DFT results

At the DFT-r2SCAN level, Y2MnRh3 (space group R-3m) shows a Fermi-level DOS projected onto Y 4d orbitals (per eV per Y atom) of 0.46, a Fermi-level DOS projected onto Mn 3d orbitals (per eV per Mn atom) of 0.47 and a Fermi-level DOS projected onto Rh 4d orbitals (per eV per Rh atom) of 0.40.